When YbNi2Si2 in #139 (+1.5% equibiaxial strain in (100)) is calculated with MACE-MPA-0 (machine-learned potential), the volume per atom is 16 Å³/atom.